Computed values

Task: estimate the ωB97X-D3(BJ) result for the gas-phase reaction PtF6 + CH3CH2OH → Pt(CH3CH2O)F5 + HF.
Answer: ΔrS(298 K, 1 bar) -1.1 J/(mol K) and ΔZPE of reaction -14.2 kJ/mol

Q: What does r2SCAN give for an In atom (with a share of the trapped electrons; neighbours O at 2.16, 2.17 and 2.19 Å; nearest metal Zn at 2.62 Å; 4.66 Å from the defect) at interstitial H (charge -1; as a hydroxyl; nearest metals Zn at 2.1 Å, Zn at 2.3 Å, Zn at 2.4 Å, In at 2.5 Å and In at 2.7 Å) in a-In–Ga–Zn–O with cation ratio In:Ga:Zn = 2:1:3 (remark: not checked against measurements; a learned potential made the glass; the structure isn't a minimum in HSE06; metals trap two of the electrons, and in HSE06 such forms are almost never as stable as charge +1; includes a lasting rearrangement of the glass; without the cell's charged background, about 0.2 eV higher per unit of positive charge; with the core hole its sign may differ)?
A: The ΔEB(In 1s, initial state) with respect to the pristine-film In average is 0.42 eV and the initial-state indium 1s core-electron binding energy minus that of the same atom without the defect is 0.43 eV.

Q: What does HSE06 ΔSCF on r2SCAN geometries give for the molybdenum-chlorine pair (MoW–ClS) in 2H-tungsten disulfide (2H polytype, at the measured lattice, charge +1, atom: Cl with 1 Mo at 2.46 Å, 2 W at 2.46 Å and 7 S at 3.16 to 3.18 Å, part of the defect) (remark: such values missed their lab check, which had only other elements)?
A: The Cl 2p core-level shift with respect to Cl_S in the +1 charge state is -0.11 eV.

Q: What does PBEsol on HSE06 geometries give for interstitial Ag in alpha-Al2O3 in R-3c (charge 0, spin 1/2, about C3 symmetry, nucleus: Ag with 2 Al at 2.17 to 2.41 Å and 6 O at 2.22 to 2.27 Å, part of the defect, 2.17 Å from the atom with the most spin) (remark: this charge is never the stable one)?
A: The integrated spin magnetization in the atom's Voronoi volume is 0.167 electrons.